Task: estimate the r²SCAN result for Ba2LaSbO6 in C2/m, #12.
Answer: abs(CQ) for La 13.6 MHz, highest-frequency La NQR line 2.73 MHz, main component Vzz of the EFG tensor at Sb -0.28 ×10²¹ V/m², asymmetry parameter η of the Sb EFG tensor 0.73, abs(CQ) for Sb 3.62 MHz and highest-frequency Sb NQR line 1.00 MHz

Task: estimate the r2SCAN+U result for MgV4O9 in P4/n, #85.
Answer: abs(CQ) for V 8.65 MHz and highest-frequency V NQR line 1.80 MHz

Task: estimate the r²SCAN result for ordered Pd3Ga0.5Al0.5 in Cmmm, #65.
Answer: abs(CQ) for Al 8.25 MHz and highest-frequency Al NQR line 2.43 MHz

Task: estimate the r2SCAN+rVV10 result for 1T-ZrS2.
Answer: abs(CQ) for S 0.149 MHz and highest-frequency S NQR line 0.075 MHz

Q: What does r²SCAN give for HfCuGa in P-6m2, #187?
A: The abs(CQ) for Ga is 36.5 MHz and the highest-frequency Ga NQR line is 18.2 MHz.

Task: estimate the r2SCAN+U result for Sr2SmCu2NbO8 in I4/mcm, #140.
Answer: abs(CQ) for Cu 64.5 MHz, highest-frequency Cu NQR line 32.2 MHz, main component Vzz of the EFG tensor at Nb -10.6 ×10²¹ V/m², asymmetry parameter η of the Nb EFG tensor 0.00, abs(CQ) for Nb 81.9 MHz and highest-frequency Nb NQR line 13.6 MHz

Q: What does r²SCAN give for Zn8Ga6Al in R-3, #148?
A: The abs(CQ) for Al is 4.81 MHz and the highest-frequency Al NQR line is 1.44 MHz.

Task: estimate the r²SCAN result for Sc2NiRh5B2 in P4/mbm, #127.
Answer: abs(CQ) for Ni 32.0 MHz, highest-frequency Ni NQR line 16.0 MHz, main component Vzz of the EFG tensor at B 0.30 ×10²¹ V/m², asymmetry parameter η of the B EFG tensor 0.46, abs(CQ) for B 0.298 MHz and highest-frequency B NQR line 0.154 MHz

Task: estimate the r²SCAN result for TlAgV2O6 in C2/c.
Answer: abs(CQ) for V 4.81 MHz and highest-frequency V NQR line 1.02 MHz

Q: What does r²SCAN give for BiPtGaO6 in P-31c, #163?
A: The abs(CQ) for Ga is 6.35 MHz, the highest-frequency Ga NQR line is 3.18 MHz, the main component Vzz of the EFG tensor at O is -14.0 ×10²¹ V/m², the asymmetry parameter η of the O EFG tensor is 0.70, the abs(CQ) for O is 8.65 MHz and the highest-frequency O NQR line is 2.41 MHz.

Q: What does r²SCAN give for La8RuIr2Pd in P2/m, #10?
A: The abs(CQ) for Pd is 124 MHz and the highest-frequency Pd NQR line is 35.0 MHz.

Task: estimate the r²SCAN result for Ti3NiIr2Zn2Al in Amm2, #38.
Answer: abs(CQ) for Zn 11.2 MHz, highest-frequency Zn NQR line 3.29 MHz, main component Vzz of the EFG tensor at Al 1.26 ×10²¹ V/m², asymmetry parameter η of the Al EFG tensor 0.41, abs(CQ) for Al 4.48 MHz and highest-frequency Al NQR line 1.30 MHz

Q: What does r²SCAN give for La2CoNi3As4 in P-4m2?
A: The abs(CQ) for Co is 50.4 MHz and the highest-frequency Co NQR line is 10.8 MHz.

Task: estimate the r2SCAN+rVV10 result for ordered RbI0.5Cl0.5 in R-3m, #166.
Answer: abs(CQ) for I 73.6 MHz, highest-frequency I NQR line 22.1 MHz, main component Vzz of the EFG tensor at Cl -0.88 ×10²¹ V/m², asymmetry parameter η of the Cl EFG tensor 0.00, abs(CQ) for Cl 1.75 MHz and highest-frequency Cl NQR line 0.873 MHz

Q: What does r²SCAN give for Zr3BBi in Cmcm, #63?
A: The abs(CQ) for Bi is 126 MHz and the highest-frequency Bi NQR line is 20.7 MHz.

Q: What does r²SCAN give for ZrTa2Mn9 in R-3m, #166?
A: The abs(CQ) for Ta is 245 MHz and the highest-frequency Ta NQR line is 47.3 MHz.

Q: What does r²SCAN give for K2BaPb4 in C2/c, #15?
A: The abs(CQ) for Ba is 16.6 MHz and the highest-frequency Ba NQR line is 8.31 MHz.

Task: estimate the r2SCAN+rVV10 result for C9H10BrNO in Cc, #9.
Answer: abs(CQ) for N 3.99 MHz, highest-frequency N NQR line 3.23 MHz, main component Vzz of the EFG tensor at Br 73.7 ×10²¹ V/m², asymmetry parameter η of the Br EFG tensor 0.11, abs(CQ) for Br 550 MHz and highest-frequency Br NQR line 276 MHz

Q: What does r2SCAN+rVV10 give for NiCoSe4 in C2/m?
A: The abs(CQ) for Co is 24.4 MHz and the highest-frequency Co NQR line is 5.16 MHz.

Q: What does r²SCAN give for LaMgSiH in P4/nmm, #129?
A: The abs(CQ) for H is 0.011 MHz and the highest-frequency H NQR line is 0.008 MHz.

Task: estimate the r2SCAN+rVV10 result for C12H10Cl2N2O6 in P-1.
Answer: abs(CQ) for Cl 70.5 MHz and highest-frequency Cl NQR line 35.5 MHz

Task: estimate the r²SCAN result for ZrPt9In2 in P4/mmm, #123.
Answer: abs(CQ) for In 13.5 MHz and highest-frequency In NQR line 2.24 MHz

Q: What does r2SCAN+U give for InGaCr2O6 in R3?
A: The abs(CQ) for Ga is 12.4 MHz and the highest-frequency Ga NQR line is 6.18 MHz.

Q: What does r²SCAN give for Sr2Pd6Bi in C2/m, #12?
A: The abs(CQ) for Bi is 182 MHz and the highest-frequency Bi NQR line is 29.0 MHz.